DFT results

Formula & Symmetry & Case & Functional & Remark & Result & observed \\
\hline
ordered NaBr0.2I0.8 & I4/mmm, no. 139 & - & DFT-LDA & doubtful: it includes the strain energy of another functional's geometry & formation enthalpy -1.62 eV per atom & - \\
Y7RuI12 (yttrium ruthenium iodide) & R-3, no. 148 & Lu-on-Y substitution (6-fold site), site fraction 1/14 & rMS-RPBEl & doubtful: it includes the strain energy of another functional's geometry & ΔE_sub 0.47 eV & - \\
La4Ir8Si7Ge & I-42m, no. 121 & - & r²SCAN & - & D(E) averaged from about 0.4 eV below to about 0.4 eV above EF 0.503 states/eV per atom; mixing enthalpy with respect to P4/nmm LaIr2Ge2 and P4/nmm LaIr2Si2 -2.259 meV atom⁻¹ & - \\
Rb4Mg2IClBr6 & C2/m, no. 12 & - & DFT-LDA & doubtful: it includes the strain energy of another functional's geometry & formation enthalpy -2.02 eV per atom & - \\
Ti3In & Pm-3m & neutral Ti vacancy, 32-atom cell & GGA-PBEsol & - & D(E) averaged from about 0.4 eV below to about 0.4 eV above EF 1.315 states/eV per atom & - \\
CuAu-ordered CuInS2 & - & - & HISS & - & theoretical largest spacing between adjacent energy levels near the Fermi level 1.605 eV; theoretical E_gap (HOMO-LUMO) 1.605 eV & CuInS2 (phase not stated): band gap = 1.45 eV (photocathode material) \\
YSc2Al2N5 (yttrium scandium aluminum nitride) & C2/m, no. 12 & - & r²SCAN & - & V/N 10.9 Å³/atom & - \\
LiTlSSe & C2, no. 5 & Cl-on-S substitution, site fraction 1/10 & GGA-PBEsol & doubtful: a missing or small moment may come from starting with too little spin, or none & theoretical E_gap (HOMO-LUMO) 0.000 eV & - \\
Pd3Ni3AgAu2In6 & R3, no. 146 & - & DFT-LDA & - & theoretical E_gap 0.00 eV & - \\
TiTaW & P3m1 & (11-20) surface, 9.0 Å film & r²SCAN & - & average nearest-neighbor distance ⟨dNN⟩ 2.651 angstrom; geometric slab thickness excluding atomic radii 6.676 angstrom; separation of the closest pair of atoms 2.626 angstrom & - \\
In-Ga-Bi compound In6GaBi2 & - & film, in (001) orientation,, ca. 8 Å thick, in the ordered crystal's own setting, outermost In sites occupied by Mg & AM05 & - & D(E) averaged from about 0.2 eV below to about 0.2 eV above EF 0.491 states/eV per atom & - \\
Sr2CoZnO2Se2 & Cm, no. 8 & - & LDA+U & - & largest local magnetic moment (spin contribution) 2.458 μB & - \\
La6As2SbBi3 & C2/m, no. 12 & - & GGA-PBEsol & - & formation enthalpy -1.23 eV per atom & - \\
TlCoBiCl6 (thallium cobalt bismuth chloride) & P312, no. 149 & (11-20)-oriented surface, t_film = 10.0 Å & GGA-PBEsol & - & magnetic moment 0.33 Bohr magnetons per atom & - \\
In5N3As2 & R-3m, no. 166 & P-on-N substitution (site 1 of 2), x_P = 16.7% & r²SCAN & - & D(E) averaged from about 0.4 eV below to about 0.4 eV above EF 0.260 states/eV per atom & - \\
ZnWN2 (zinc tungsten nitride) & P63/mmc, no. 194 & (11-20)-oriented surface, t_film = 4.3 Å & GGA-PBEsol & - & work function 4.14 eV & - \\
Tl3In2I5 (thallium indium iodide) & C2/m, no. 12 & (100)-oriented surface, t_film = 14.0 Å & r²SCAN & doubtful: the cells may differ in a second way, such as a distortion that only some of them made, so their differences needn't come from the stated change & specific surface energy 0.12 J m-2 & - \\
Ge2Si & P-3m1, no. 164 & P-on-Si substitution (next to 3 Ge and 1 Si), site fraction 1/12 & r²SCAN & - & cell parameter a 3.957 angstrom; lattice constant c 19.28 angstrom; average nearest-neighbor distance at the 4-coordinate dopant site 2.401 angstrom; change in cell volume per atom -0.076 % & - \\
Ta-Sn compound Ta3Sn & Pm-3n, no. 223 & Sb-on-Sn substitution, site fraction 1/16 & SevenNet-l3i5 (machine-learned potential) & - & ΔE_sub -0.37 eV & - \\
Mg-Ti-Cu compound MgTiCu4 & P4/mmm, no. 123 & neutral Ti antisite on the Mg site, supercell of 24 atoms & MS1 & doubtful & M_tot per cell 2.504 μB & - \\
Y2C (yttrium carbide) & P-3m1, no. 164 & (11-20)-oriented surface, t_film = 3.5 Å & GGA-PBEsol & doubtful & D(E) averaged from about 0.2 eV below to about 0.2 eV above EF 1.143 states/eV per atom & - \\
Zr-Ti-Cu compound ZrTiCu & P4/nmm, no. 129 & - & GGA-PBEsol & - & D(E) averaged from about 0.2 eV below to about 0.2 eV above EF 0.675 states/eV per atom; isotropic shear modulus μ (Hill approximation) 45.99 GPa; Young's modulus (Voigt–Reuss–Hill average) 122.9 GPa; single-crystal elastic constant C11 181.6 GPa; single-crystal elastic constant C12 74.43 GPa; single-crystal elastic constant C13 112.6 GPa & - \\
Ag5Pb2O6 (silver lead oxide) & P-31m, no. 162 & neutral interstitial C atom, supercell of 26 atoms & GGA-PBEsol & - & D(E) averaged from about 0.4 eV below to about 0.4 eV above EF 0.148 states/eV per atom & - \\
Ca2Pt4Al3Si (calcium platinum aluminum silicide) & P-4m2, no. 115 & Ga-on-Al substitution (5-fold site), site fraction 1/12 & GGA-PBEsol & - & ΔE_sub 0.25 eV & - \\